{"formula": "noncentrosymmetric orthorhombic Pca2₁ polymorph of ZrO2", "case": "coherent (nucleation-free) switching via the tetragonal phase, (101) film, +3% biaxial strain", "xc": "DFT (PBEsol)", "remark": "the same calculation in r2SCAN+rVV10 missed its lab check; the tetragonal structure is distorted; real films switch at far lower fields", "intrinsic coercive field from the path's steepest slope (forward) [MV/cm]": 6.0, "intrinsic coercive field from the path's steepest slope (backward) [MV/cm]": 8.4}
{"formula": "polar o-ZrO2 with 3.12% of the cations replaced by Zn and 1.56% of the O sites left vacant as compensation", "case": "(001) thin film, in-plane biaxial strain +2%, one Zr31ZnO63 quasirandom supercell, homogeneous ferroelectric switching along the polar/spacer layer-exchange path", "xc": "r2SCAN meta-GGA", "remark": "the same calculation in r2SCAN+rVV10 missed its lab check; real films switch at far lower fields", "intrinsic coercive field from the path's steepest slope (forward) [MV/cm]": 23.7, "intrinsic coercive field from the path's steepest slope (backward) [MV/cm]": 35.0}
{"formula": "polar o-Hf0.5Zr0.5O2 with 6.25% of the cations replaced by Pr and 1.56% of the O sites left vacant as compensation", "case": "zero stress, single Hf15Zr15Pr2O63 SQS, homogeneous polarization switching via the tetragonal phase", "xc": "r2SCAN+rVV10", "remark": "this method missed its lab check; the tetragonal structure is distorted; real films switch at far lower fields", "intrinsic coercive field from the path's steepest slope (forward) [MV/cm]": 11.5, "intrinsic coercive field from the path's steepest slope (backward) [MV/cm]": 10.6}
{"formula": "polar ZrO2 (Pca2_1, No. 29) with 12.5% overall cation-site Al occupancy built up by successively filling adjacent cation layers parallel to the bc plane and 3.12% of the O positions left empty to compensate", "case": "Zr28Al4O62 cell at zero stress, coherent polarization reversal in which polar layers become spacers and vice versa", "xc": "r2SCAN+rVV10", "remark": "this method missed its lab check; the polar phase is strongly distorted; real films switch at far lower fields", "intrinsic coercive field from the path's steepest slope (forward) [MV/cm]": 9.2, "intrinsic coercive field from the path's steepest slope (backward) [MV/cm]": 2.3}
{"formula": "wurtzite Al0.67Sc0.33N with Ti on 8.33% of the cation sites and C on 8.33% of the anion sites", "case": "cell relaxed to zero stress, single Al28Sc16Ti4C4N44 SQS, all units switched together via the layered hexagonal phase", "xc": "r2SCAN meta-GGA", "remark": "the same calculation in r2SCAN+rVV10 missed its lab check; real films switch at far lower fields", "intrinsic coercive field from the path's steepest slope (forward) [MV/cm]": 10.7, "intrinsic coercive field from the path's steepest slope (backward) [MV/cm]": 7.9}
{"formula": "wz-GaN:Ca,Si with 16.7% Ca and 16.7% Si as percentages of all cation sites", "case": "(0001) film, +2% biaxial strain, Ga32Ca8Si8N48 SQS cell, homogeneous polarization switching via the h-BN-like structure", "xc": "DFT (PBEsol)", "remark": "the same calculation in r2SCAN+rVV10 missed its lab check; real films switch at far lower fields", "intrinsic coercive field from the path's steepest slope (forward) [MV/cm]": 33.6, "intrinsic coercive field from the path's steepest slope (backward) [MV/cm]": 34.9}
{"formula": "wurtzite AlN with Be on 8.33% of the cation sites and Hf on 8.33% of the cation sites", "case": "stress-free, one quasi-random Al40Be4Hf4N48 cell, uniform polarization reversal through the layered hexagonal structure", "xc": "r2SCAN meta-GGA", "remark": "the same calculation in r2SCAN+rVV10 missed its lab check; real films switch at far lower fields", "intrinsic coercive field from the path's steepest slope (forward) [MV/cm]": 22.1, "intrinsic coercive field from the path's steepest slope (backward) [MV/cm]": 22.9}
{"formula": "polar orthorhombic (Pca21) ZrO2 with Sc on 12.5% of the cation sites and compensating vacancies on 3.12% of the O sites", "case": "(111) film at 0% biaxial strain, one quasi-random Zr28Sc4O62 cell, uniform polarization reversal through the tetragonal structure", "xc": "r2SCAN meta-GGA", "remark": "the same calculation in r2SCAN+rVV10 missed its lab check; the polar phase is strongly distorted; real films switch at far lower fields", "intrinsic coercive field from the path's steepest slope (forward) [MV/cm]": 4.5, "intrinsic coercive field from the path's steepest slope (backward) [MV/cm]": 3.6}